Computed values

Calculations on tetragonal CsKMgS2 (space group No. 115) with LDA (remark: doubtful) yield a directional harmonic mean hole mass ⟨1/mh*⟩⁻¹ of 1.412 mₑ.
With PBEsol+D3, we obtain for orthorhombic LiInSe2 (space group No. 33) (-3% biaxial strain parallel to (010), zero out-of-plane strain) a directional harmonic mean hole mass ⟨1/mh*⟩⁻¹ of 0.457 mₑ.
With r²SCAN, we obtain for rhombohedral ordered Mg0.5Zn0.5SnO3 (space group No. 146) a directional harmonic mean hole mass ⟨1/mh*⟩⁻¹ of 2.080 mₑ.
With PBE+D3(BJ), we obtain for Li2Be2CSe (space group P4mm) a directional harmonic mean hole mass ⟨1/mh*⟩⁻¹ of 0.706 mₑ, an isotropic shear modulus μ (Hill approximation) of 55.32 GPa, a Hill-averaged Young's modulus of 136.5 GPa, an elastic tensor component C11 of 234.7 GPa and an elastic tensor component C12 of 15.46 GPa.
With AM05, we obtain for triclinic NaMnO2 (space group No. 2) (4.5 GPa) (remark: doubtful) a directional harmonic mean hole mass ⟨1/mh*⟩⁻¹ of 2.958 mₑ.
Calculations on MnCr2O4 (space group I41md) with WC (remark: doubtful) yield a directional harmonic mean hole mass ⟨1/mh*⟩⁻¹ of 3.602 mₑ.
Calculations on orthorhombic CdBeH2F2 (space group No. 65) with PBE+D3(BJ) (remark: doubtful) yield a directional harmonic mean hole mass ⟨1/mh*⟩⁻¹ of 1.562 mₑ.
With PBE, we obtain for monoclinic ordered Zn0.5Cd0.5S0.5Se0.5 (space group No. 6) (uniaxially strained by -1% along [010]) a directional harmonic mean hole mass ⟨1/mh*⟩⁻¹ of 0.243 mₑ, a strain energy Es of 0.553 meV/atom and a stress along the uniaxial loading direction (positive for tension) of -0.616 GPa.
Calculations on rhombohedral CaZnSeTe (space group No. 160) with PBE yield a directional harmonic mean hole mass ⟨1/mh*⟩⁻¹ of 0.419 mₑ.
Calculations on rhombohedral ordered In0.4Al0.6P0.8As0.2 (space group No. 160) with PBEsol yield a directional harmonic mean hole mass ⟨1/mh*⟩⁻¹ of 0.252 mₑ.
Calculations on trigonal ordered Hg0.5Zn0.5S (space group No. 156) (-1% (11-20) biaxial strain) with PBEsol yield a directional harmonic mean hole mass ⟨1/mh*⟩⁻¹ of 0.179 mₑ, a strain energy Es of 1.519 meV/atom and an average in-plane stress (tensile positive) of -1.011 GPa.
Calculations on Ba4InNbO8 (space group C2/m) (+3% biaxial strain in the (100) plane) with r²SCAN (remark: doubtful) yield a directional harmonic mean hole mass ⟨1/mh*⟩⁻¹ of 1.744 mₑ.
Calculations on monoclinic ordered In0.75Al0.25N (space group No. 6) with LAK yield a directional harmonic mean hole mass ⟨1/mh*⟩⁻¹ of 0.331 mₑ.
Calculations on orthorhombic Ba2SrZr3O9 (space group No. 25) with PBEsol+U (remark: doubtful) yield a directional harmonic mean hole mass ⟨1/mh*⟩⁻¹ of 1.346 mₑ.
With GLLB-SC, we obtain for monoclinic GaAlInB5N8 (space group No. 6) (-0.75% (001) biaxial strain) a directional harmonic mean hole mass ⟨1/mh*⟩⁻¹ of 1.040 mₑ.
With LDA, we obtain for a two-dimensional structure of InSbSe3 (cell parameters taken from BiSbSe3) a directional harmonic mean hole mass ⟨1/mh*⟩⁻¹ of 0.340 mₑ.
With LDA, we obtain for K3Cl2I (space group P-6m2) (at 8 GPa) a directional harmonic mean hole mass ⟨1/mh*⟩⁻¹ of 0.684 mₑ.
Calculations on trigonal AgCuBr2 (space group No. 156) with PBE yield a directional harmonic mean hole mass ⟨1/mh*⟩⁻¹ of 0.527 mₑ.
With revPBE, we obtain for trigonal LaLu2ScO6 (space group No. 156) (remark: doubtful) a directional harmonic mean hole mass ⟨1/mh*⟩⁻¹ of 1.510 mₑ.
Calculations on rhombohedral BiSbSTe2 (space group No. 160) (-1% (0001) biaxial strain) with PBE+D3(BJ) yield a directional harmonic mean hole mass ⟨1/mh*⟩⁻¹ of 0.181 mₑ, a strain energy Es of 1.447 meV/atom and an average in-plane stress (tensile positive) of -0.790 GPa.
With PW91, we obtain for rhombohedral Zr3SnO8 (space group No. 148) a directional harmonic mean hole mass ⟨1/mh*⟩⁻¹ of 3.453 mₑ.
With r²SCAN, we obtain for trigonal B2NP (space group No. 156) a directional harmonic mean hole mass ⟨1/mh*⟩⁻¹ of 0.309 mₑ.
Calculations on tetragonal ordered Sn0.5Ge0.25Si0.25O2 (space group No. 115) with LAK (remark: doubtful) yield a directional harmonic mean hole mass ⟨1/mh*⟩⁻¹ of 3.443 mₑ.
With r²SCAN, we obtain for monoclinic K2SbNbO6 (space group No. 6) (strained +3% in shear between [100] and [010]) (remark: doubtful) a directional harmonic mean hole mass ⟨1/mh*⟩⁻¹ of 1.269 mₑ.
With vdW-DF-cx, we obtain for orthorhombic MgGeP2 (space group No. 33) a directional harmonic mean hole mass ⟨1/mh*⟩⁻¹ of 0.324 mₑ.
Calculations on monoclinic In2GeSiO7 (space group No. 8) with PBEsol (remark: doubtful) yield a directional harmonic mean hole mass ⟨1/mh*⟩⁻¹ of 2.304 mₑ.
With PBE, we obtain for ZnV2O6 (space group C2) (+2.4% biaxial strain in the (001) plane, other dimensions held) (remark: doubtful: this method may have relaxed the cell to another structure than the given one) a directional harmonic mean hole mass ⟨1/mh*⟩⁻¹ of 2.333 mₑ, a strain energy Es of 7.077 meV/atom and an average in-plane stress (tensile positive) of 3.431 GPa.
With r²SCAN, we obtain for K4AgAuP2 (space group Cm) (remark: doubtful) a directional harmonic mean hole mass ⟨1/mh*⟩⁻¹ of 1.979 mₑ.
With AM05, we obtain for Y5GaN6 (space group P-6m2) a directional harmonic mean hole mass ⟨1/mh*⟩⁻¹ of 0.298 mₑ.
Calculations on a two-dimensional structure of PtSe2 (uniaxially strained in-plane by +2.4%, normal to a shortest lattice vector, remaining dimensions unchanged) with GLLB-SC (remark: doubtful) yield a directional harmonic mean hole mass ⟨1/mh*⟩⁻¹ of 1.475 mₑ.
Calculations on GaIn6P7 (space group R3m) (-2.4% biaxial strain in the (0001) plane) with r²SCAN yield a directional harmonic mean hole mass ⟨1/mh*⟩⁻¹ of 0.205 mₑ.
Calculations on orthorhombic MnSnO4 (space group No. 65) with revPBE (remark: doubtful: the gap is so narrow that the bands may be inverted) yield a directional harmonic mean hole mass ⟨1/mh*⟩⁻¹ of 2.330 mₑ.